Computed values

La$_{2}$YC (P-3m1)
functional: DFT-r2SCAN
theoretical density: 5.22 g/cm^3
formation energy with respect to competing phases: 177 meV/atom
cohesive energy (E$_{coh}$): 4.96 eV/atom
D(E$_{F}$): 0.71 per eV per atom

monoclinic Cu$_{2}$SiS$_{3}$
functional: DFT-r2SCAN
theoretical density: 3.99 g/cm^3
formation energy with respect to competing phases: 6 meV/atom
cohesive energy (E$_{coh}$): 4.10 eV/atom
measured: density = 3.63 g/cm³ (low-temperature)